Computed values

[PBE+D3(BJ)] VPtTe4 (space group P2/m, No. 10), -2% biaxial strain in the (001) plane: a = 5.512 Å, b = 3.753 Å, c = 6.997 Å, density = 8.684 g/cc, mean nearest-neighbour distance = 2.683 Å, min. V–1NN distance = 2.690 Å
[r2SCAN] MoReS2Te2 (space group Imm2, No. 44), +2% biaxial strain in the (010) plane: a = 7.155 Å, b = 7.213 Å, c = 10.53 Å, density = 7.348 g/cc, mean nearest-neighbour distance = 2.504 Å, min. Re–1NN distance = 2.342 Å
[PBE+D3(BJ)] SiAsCl (space group Ima2, No. 46), at 0.5 GPa: a = 5.706 Å, b = 9.360 Å, c = 5.778 Å, density = 2.980 g/cc, mean nearest-neighbour distance = 2.294 Å, min. Cl–1NN distance = 2.349 Å
[LDA] ordered Zr0.5Ti0.5Si (space group Pmmm, No. 47): a = 3.720 Å, b = 3.840 Å, c = 4.324 Å, density = 5.250 g/cc, mean nearest-neighbour distance = 2.673 Å
[PBE] MgZnO2 (space group Pmn21), -2% uniaxial strain along [010]: a = 3.329 Å, b = 5.560 Å, c = 5.271 Å, density = 4.142 g/cc, mean nearest-neighbour distance = 1.985 Å, min. O–1NN distance = 1.980 Å
[PBE] delta-tungsten mononitride (space group P-6m2, No. 187): a = 2.867 Å, c = 2.905 Å, density = 15.89 g/cc, mean nearest-neighbour distance = 2.202 Å; vs experiment: a = 2.893, c = 2.826 Å (hexagonal, WC type (Bh), possibly oxygen-containing), density = 15940 kg/m³ (hexagonal)
[PBE] Li2TaNbO6 (space group R3, No. 146): a = 5.250 Å, c = 14.47 Å, density = 5.534 g/cc, mean nearest-neighbour distance = 1.959 Å, min. Nb–1NN distance = 1.901 Å, longest Nb–neighbour distance in the first coordination sphere = 2.139 Å
[PBE] zinc metasilicate (space group C2/m, No. 12), +2% uniaxial strain along [010]: a = 12.18 Å, b = 2.908 Å, c = 5.828 Å, density = 4.734 g/cc, mean nearest-neighbour distance = 1.773 Å, min. Si–1NN distance = 1.664 Å; vs experiment: unstrained ZnSiO3 (amorphous): density = 3.86 g/cm³ (glass)
[r2SCAN] AuIn4 (space group Ccce), +2% biaxial strain in the (010) plane: a = 6.559 Å, b = 11.77 Å, c = 6.556 Å, density = 8.611 g/cc, mean nearest-neighbour distance = 2.876 Å, min. Au–1NN distance = 2.876 Å
[PBE] Pt6GeSi2 (space group P-62m, No. 189), +2% biaxial strain in the (0001) plane: a = 6.802 Å, c = 3.451 Å, density = 15.60 g/cc, mean nearest-neighbour distance = 2.462 Å, min. Si–1NN distance = 2.396 Å, longest Si–neighbour distance in the first coordination sphere = 2.396 Å
[PBE] ScIn3O6 (space group R3, No. 146), +1.6% biaxial strain in the (0001) plane: a = 5.597 Å, c = 14.45 Å, density = 6.169 g/cc, mean nearest-neighbour distance = 2.140 Å, min. Sc–1NN distance = 2.104 Å, longest Sc–neighbour distance in the first coordination sphere = 2.218 Å
[PBEsol] YScN2 (space group P4/mmm, No. 123): a = 3.314 Å, c = 4.673 Å, density = 5.238 g/cc, mean nearest-neighbour distance = 2.337 Å